Computed values

According to r2SCAN meta-GGA, Cd substituting for Zn in Pd8Zn2P in P4/mmm (1 in 8) has a mean density of states in a window of roughly ±0.4 eV centred on EF of 0.621 states/eV per atom.
According to DFT (PBEsol), the neutral point defect C_i in tetragonal CuPd2Mg in P4/mmm, No. 123 (cell size N_atoms = 32) has a mean density of states in a window of roughly ±0.4 eV centred on EF of 0.274 states/eV per atom.
At the TASK level, the orthorhombic Al3In2P2As3 (100) surface in Imm2, No. 44 (slab thickness = 8.1 Å) shows a calculated Eg^dir of 2.259 eV.
At the GW (G0W0@r²SCAN) level, orthorhombic ordered Ge0.5Si0.5O2 in Cmmm, No. 65 shows a calculated energy gap of 6.13 eV.
According to DFT-LDA, the neutral point defect V_Se (next to 4 Sc) in rhombohedral Sc4YMgSe8 in R3m, No. 160 (cell size N_atoms = 28) has a mean density of states in a window of roughly ±0.4 eV centred on EF of 0.613 states/eV per atom.
At the HSE06 hybrid DFT level, the neutral point defect V_Ga (site 1 of 2) in rhombohedral Al4Ga4PAs7 in R3, No. 146 (vs. pure elements, 32 atoms/cell) (remark: doubtful: it includes the strain energy of another functional's geometry) shows an E_f of 3.79 eV.
At the DFT (PBEsol) level, the point defect Ag_Au in cubic ZnAuLaCa in F-43m, No. 216 (1-in-8 replacement) shows an energy of substitution of 0.97 eV.
At the optB88-vdW level, a (11-20)-cut slab of Ni7Co2 (approx. thickness: 8 Å, orientation: {211} (parent cubic basis), substitution: Cu for outermost Ni) shows a vacuum work function of 4.80 eV.
At the SG4 level, the point defect Ga_Cd (site 3 of 3) in monoclinic ZnHg4Cd3S8 in Pm, No. 6 (1-in-6 replacement) (remark: doubtful: it includes the strain energy of another functional's geometry) shows an energy of substitution of 0.59 eV.
According to r2SCAN meta-GGA, the (100) surface of Hf2Mo3Ge4 in P21/c (12.8 Å film) has a mean nearest-neighbor separation of 2.580 angstrom, a film thickness measured between the outermost atomic centers of 11.80 angstrom and a minimum interatomic distance of 2.482 angstrom.
At the r2SCAN meta-GGA level, monoclinic In5N2As3 in Cm, No. 8 shows a mean density of states in a window of roughly ±0.4 eV centred on EF of 0.039 states/eV per atom.
At the DFT (PBEsol) level, triclinic PdCo2FeB4 in P-1, No. 2 shows a mean density of states in a window of roughly ±0.4 eV centred on EF of 0.446 states/eV per atom and a mixing energy relative to CoPdB2 and FeCoB2 in the P21/c structure of -3.893 meV per atom.
According to vdW-DF2, the point defect S_O (site 1 of 3) in monoclinic Zr3Sr2O8 in C2/m, No. 12 (1-in-16 replacement) (remark: doubtful: it includes the strain energy of another functional's geometry) has an energy of substitution of 3.07 eV.
According to HSE06 hybrid DFT, a neutral Sc vacancy (15-fold site) in Sc3Pd2Zn7 in C2/m (36-atom cell, from the pure elements) (remark: doubtful: it includes the strain energy of another functional's geometry) has an E_f of 1.54 eV.
According to BEEF-vdW, the point defect Ge_Ga (site 1 of 6) in rhombohedral Ga6InP3As4 in R3m, No. 160 (1-in-18 replacement) has a calculated occupied-unoccupied gap of 0.000 eV.
According to DFT-LDA, the point defect Ta_Hf in rhombohedral Ga6PtHf in R-3m, No. 166 (x_Ta = 12.5%) has a mean density of states in a window of roughly ±0.4 eV centred on EF of 0.300 states/eV per atom.